| formula | symmetry | case | theory | E_surf [J/m2] | observed |
|---|---|---|---|---|---|
| Co₂Mo₃N | P4₁32, No. 213 | (110)-oriented surface | r2SCAN meta-GGA | 2.70 | - |
| pyrite-type CuSe₂ | - | (100)-oriented surface | r2SCAN meta-GGA | 0.23 | - |
| ZrCd₂O₄ | C2/m, No. 12 | (111̄)-oriented surface | r2SCAN meta-GGA | 0.79 | - |
| Pd₄Gd₃ | R3̄, No. 148 | (43̄1̄1)-oriented surface | r2SCAN meta-GGA | 1.19 | - |
| In₂RuLi | Fm3̄m, No. 225 | (331)-oriented surface | r2SCAN+rVV10 | 1.23 | - |
| Nb₃Zr | Immm, No. 71 | (112)-oriented surface | r2SCAN meta-GGA | 1.93 | - |
| NbCoSn | F-43m | (110) surface, no spin | r2SCAN meta-GGA | 2.29 | - |
| CuIn5Te8 | P-4 | (102) surface | r2SCAN+rVV10 | 0.45 | - |
| Rb₄TeO₅ | I4, No. 79 | (110)-oriented surface | r2SCAN meta-GGA | 0.30 | - |
| TaAlO₄ | C2/m, No. 12 | (110)-oriented surface | r2SCAN meta-GGA | 1.07 | - |
| TbHTe | P6̄m2, No. 187 | (112̄2)-oriented surface | r2SCAN meta-GGA | 0.86 | - |
| AgRhNd₂ | P2₁/m, No. 11 | (100)-oriented surface | r2SCAN meta-GGA | 0.83 | - |
| Pr2Ir3Al9 | Cmcm | (001) surface | r2SCAN meta-GGA | 1.62 | - |
| In5S5Cl | P21/m | (101) surface | r2SCAN meta-GGA | 0.27 | - |
| SnY₅Te₄ | I4/m, No. 87 | (110)-oriented surface | r2SCAN meta-GGA | 0.61 | - |
| MoGaO₃ | C2/c, No. 15 | (310)-oriented surface | r2SCAN+U | 1.28 | - |
| Zr₂La₂O₇ | Fd3̄m, No. 227 | (211)-oriented surface | r2SCAN meta-GGA | 1.71 | - |
| gamma-Ga | Cmcm, No. 63 | (111)-oriented surface | r2SCAN meta-GGA | 0.59 | Ga (Cmce): mean surface energy 0.767 J/m² (283 to 293 K) |
| Co₂FeMn | Fm3̄m, No. 225 | (331)-oriented surface | r2SCAN meta-GGA | 2.75 | - |
| Mo₂SrBaO₆ | Fm3̄m, No. 225 | (100)-oriented surface | r2SCAN meta-GGA | 1.33 | - |
| Rh₃YSi₂ | Imma, No. 74 | (101)-oriented surface | r2SCAN meta-GGA | 1.91 | - |
| Al₄Ga₄Mn₄Zr | I4/mmm, No. 139 | (110)-oriented surface | r2SCAN meta-GGA | 1.60 | - |
| GaHf₃C₂ | P6₃/mmc, No. 194 | (202̄1)-oriented surface | r2SCAN meta-GGA | 2.21 | - |
| ZnPd₉Sb₂ | P4/mmm, No. 123 | (113)-oriented surface | r2SCAN meta-GGA | 1.21 | - |
| LiSc3O4 | I4/mmm | (101) surface | r2SCAN meta-GGA | 1.48 | - |
| WTiB₃ | Cmcm, No. 63 | (101)-oriented surface | r2SCAN meta-GGA | 2.89 | - |
| GaHg₂CuS₄ | I4̄, No. 82 | (101)-oriented surface | r2SCAN meta-GGA | 0.46 | - |
| Co3Al2B2 | P2/m | (21-1) surface | r2SCAN meta-GGA | 1.81 | - |
| jacobsite (Fe₂MnO₄) | - | (100)-oriented surface | r2SCAN+U | 1.29 | - |
| ScNiSn | Pnma | (101) surface, no spin | r2SCAN meta-GGA | 1.23 | - |
| CdCu₂Sm₂ | P4/mbm, No. 127 | (211)-oriented surface | r2SCAN meta-GGA | 1.08 | - |
| ZnCaSi₃O₈ | P1̄, No. 2 | (111)-oriented surface | r2SCAN meta-GGA | 0.97 | - |